DFT results

| Compound | Space group | System | Theory | Remark | Result |
|---|---|---|---|---|---|
| HfO4Zr | Pc, no. 7 | complex of substitutional nitrogen on the oxygen site and substitutional tungsten on the hafnium site, polar orthorhombic phase, Hf and Zr in alternate (001) planes, charge +3, at a 3-fold site of O, C1 symmetry, local vibrational mode: the 2nd highest of 2 | DFT (r2SCAN) | the structure may be metastable in r2SCAN; may lie within the host's longitudinal optical band | proportion of the vibrational mode's kinetic energy localised on the nitrogen of the defect 0.49; fractional contribution to the kinetic energy of the mode from one oxygen atom located 1.46 Å from the defect nitrogen 0.45 |
| zinc-blende InP | - | complex of substitutional cadmium on the indium site and a phosphorus-on-indium antisite, charge +1, Cs symmetry, local vibrational mode: the highest of 9 found about its light atoms | DFT (r2SCAN) | further local modes may be missing | proportion of the vibrational mode's kinetic energy localised on the phosphorus of the defect 0.62; proportion of the vibrational mode's kinetic energy localised on one phosphorus atom 2.23 Å from the defect's phosphorus 0.24; highest proportion of the mode's vibrational kinetic energy localised on any one of the 3 P neighbours 2.27 Å from the P of the defect 0.04; proportion of the mode's vibrational kinetic energy localised on one P neighbour 2.27 Å from the P of the defect (2nd highest of 3 such neighbours) 0.03; 3rd largest fractional contribution to the kinetic energy of the mode among the 3 phosphorus atoms 2.27 Å from the defect's phosphorus atom 0.03; angle between ⟨111⟩ and the displacement of the defect P atom 9 ° |
| 2H-MoS2 | - | complex of substitutional fluorine on the sulfur site and a hydrogen interstitial, 2H polytype, at the measured lattice, charge -1, Cs symmetry, local vibrational mode: the 3rd highest of 4 | DFT (r2SCAN) | - | proportion of the vibrational mode's kinetic energy localised on the hydrogen of the defect 0.97; tilt of the defect H atom's oscillation direction away from the c-axis 77 ° |
| 4H-SiC | P63mc | Be on Si's site next to P on Si's site, 4H polytype, charge 0, C1 symmetry, local vibrational mode: the highest of 3, mostly of atoms other than the defect's P and Be, in a phonon gap | DFT (r2SCAN) | - | kinetic energy fraction of the mode localized on the larger contributor of the 2 C neighbors at 1.83 Å from the defect P 0.32; lower of the kinetic energy distribution (KED) fractions for the 2 carbon atoms 1.83 Å from the defect's phosphorus 0.25; kinetic energy distribution (KED) fraction for one carbon atom 1.84 Å from the defect's phosphorus 0.19 |
| polar orthorhombic HfO2 | Pca2_1, no. 29 | complex of substitutional carbon on the oxygen site and substitutional carbon on the oxygen site, charge +2, at a 4-fold site of O, C1 symmetry, local vibrational mode: the only one, mainly a stretch of C-C | DFT (r2SCAN) | - | mode kinetic energy fraction on one of the two defect C atoms 0.50; proportion of the vibrational mode's kinetic energy carried by the other atom of the defect's C pair 0.50 |
| wurtzite GaN | P63mc | Li on Ga's site next to Mn on Ga's site, charge 0, Cs symmetry, local vibrational mode: the 3rd highest of 7, mostly of atoms other than the defect's Li, in a phonon gap | DFT (r2SCAN) | - | fraction of the mode's kinetic energy on a nearby N atom 0.27; fractional contribution to the kinetic energy of the mode from one nitrogen atom located 2.00 Å from the defect lithium 0.23; mode kinetic energy fraction on N at 1.99 Å from the defect Li atom (higher value of 2 such neighbors) 0.10; fraction of the mode's kinetic energy on an N atom 1.99 Å from the defect's Li (smaller fraction of 2 such atoms) 0.10; proportion of the vibrational mode's kinetic energy localised on the lithium of the defect 0.04 |
| bixbyite In2O3 | Ia-3 | Si on In's site next to interstitial O, charge -1, C1 symmetry, local vibrational mode: the 2nd highest of 6 found about its light atoms, mainly a stretch of O-Si | DFT (r2SCAN) | further local modes may be missing | fractional contribution to the kinetic energy of the mode from one oxygen atom located 1.64 Å from the defect silicon 0.49; proportion of the vibrational mode's kinetic energy localised on the silicon of the defect 0.39; fractional contribution to the kinetic energy of the mode from one oxygen atom located 1.66 Å from the defect silicon 0.07; proportion of the vibrational mode's kinetic energy localised on the oxygen of the defect 0.02; angle between ⟨110⟩ and the displacement of the defect Si atom 18 ° |
| ZB AsGa | - | complex of substitutional beryllium on the gallium site and a lithium interstitial, charge 0, C3v symmetry, local vibrational mode: the 2nd highest of 4, 2-fold degenerate | DFT (r2SCAN) | may depend on the cell's size and k-points | proportion of the vibrational mode's kinetic energy localised on the beryllium of the defect 0.86; proportion of the vibrational mode's kinetic energy localised on the lithium of the defect 0.06; fraction of the mode's kinetic energy on an As atom 2.35 Å from the defect's Be (largest fraction among 3 such atoms) 0.02; proportion of the vibrational mode's kinetic energy carried by an As neighbour 2.35 Å away from the Be of the defect (2nd greatest share of 3 such neighbours) 0.02; fraction of the mode's kinetic energy on an As atom 2.35 Å from the defect's Be (3rd largest fraction among 3 such atoms) 0.02 |
| diamond-cubic Ge | - | complex of a substitutional nitrogen atom and a substitutional silicon atom, at the measured lattice, charge -1, Cs symmetry, local vibrational mode: the 4th highest of 5 | DFT (r2SCAN) | - | proportion of the vibrational mode's kinetic energy localised on the silicon of the defect 0.54; proportion of the vibrational mode's kinetic energy localised on the nitrogen of the defect 0.15; kinetic energy fraction of the mode localized on the larger contributor of the 2 Ge neighbors at 1.98 Å from the defect N 0.10; lower of the kinetic energy distribution (KED) fractions for the 2 germanium atoms 1.98 Å from the defect's nitrogen 0.09; kinetic energy fraction of the mode localized on the larger contributor of the 2 Ge neighbors at 2.51 Å from the defect Si 0.04; lower of the kinetic energy distribution (KED) fractions for the 2 germanium atoms 2.51 Å from the defect's silicon 0.03 |
| zinc-blende SiGe | F-43m | B on Si's site next to a vacancy of Si, an ordered alloy, charge 0, Cs symmetry, local vibrational mode: the 2nd highest of 3 | DFT (r2SCAN) | the cell may be too small; may depend on the cell's size and k-points | proportion of the vibrational mode's kinetic energy localised on the boron of the defect 0.93; kinetic energy fraction of the mode localized on the larger contributor of the 2 Ge neighbors at 2.14 Å from the defect B 0.03; lower of the kinetic energy distribution (KED) fractions for the 2 germanium atoms 2.14 Å from the defect's boron 0.03; angle between ⟨110⟩ and the displacement of the defect B atom 0 ° |
| hexagonal La2O3 | P-3m1, no. 164 | complex of substitutional zirconium on the lanthanum site and a hydrogen interstitial, charge 0, C1 but nearly Cs symmetry, local vibrational mode: the 5th highest of 5, mostly of atoms other than the defect's H | DFT (r2SCAN) | the structure may be metastable in r2SCAN; may lie within the host's longitudinal optical band | modal KE fraction (nearby O, 2nd highest value of 3) 0.06; fractional contribution to the kinetic energy of the mode from one oxygen atom located 2.69 Å from the defect hydrogen 0.04; squared amplitude of the normalized mass-weighted eigenvector on a nearby O atom (3rd largest value among 3 such atoms) 0.03 |
| cubic Y2O3 | Ia-3 | Ge on Y's site next to Si on Y's site, charge -2, C1 symmetry, local vibrational mode: the highest of 3, mainly a stretch of O-Si | DFT (r2SCAN) | - | fractional contribution to the kinetic energy of the mode from one oxygen atom located 1.65 Å from the defect silicon 0.54; proportion of the vibrational mode's kinetic energy localised on the silicon of the defect 0.40; fractional contribution to the kinetic energy of the mode from one oxygen atom located 1.70 Å from the defect silicon 0.02; angle between ⟨100⟩ and the displacement of the defect Si atom 11 ° |